Simulation summary

DFT-HSE06 gives Na4LiPu3O12 [Im-3m] a theoretical band gap of 2.27 eV.